First-principles data

With WC, we obtain for AlGa2In2As5 [R3m] a calculated highest occupied to lowest unoccupied eigenvalue gap of 0.000 eV.